| Formula | Space group | System | Method | Remark | Surface energy σ [J/m2] |
|---|---|---|---|---|---|
| LiMnAs (110) surface | F-43m | - | r²SCAN | - | 0.8 |
| MnCr2VTe4 (111) surface | P-1 | - | r²SCAN | - | 0.5 |
| LaMnCoSi2 | P4/nmm | (001) surface | r²SCAN | - | 1.5 |
| Mg3B2I12 (2-1-15) surface | P-3 | - | r²SCAN | - | 0.1 |
| SrHfSe3 | Cmcm | (011) surface | r²SCAN+rVV10 | - | 0.7 |
| Ta2Mn3Al (10-17) surface | R-3m | - | r²SCAN | - | 2.6 |
| Ti3P-type Ta3Ge (100) surface | - | - | r²SCAN | - | 2.6 |
| PbHfF6 (111) surface | Cmme | - | r²SCAN | - | 0.4 |
| Fe13Si2 (110) surface | P-1 | - | r²SCAN | - | 2.5 |
| Cs2BaTiSe5 (201) surface | P212121 | - | r²SCAN+rVV10 | may be polar | 0.4 |
| CsScS2 (100) surface | C2/c | - | r²SCAN | - | 0.2 |
| Sc2VFe3 | P63/mmc | (10-11) surface | r²SCAN | - | 2.1 |
| LiNbO3-type MnSnO3 (11-20) surface | - | - | r²SCAN | - | 1.5 |
| Na2Se2O7 (110) surface | Fdd2 | - | r²SCAN | - | 0.3 |
| NaSrI3 (01-15) surface | R-3 | - | r²SCAN | - | 0.1 |
| SbO2 (001) surface | P-1 | - | r²SCAN | - | 0.5 |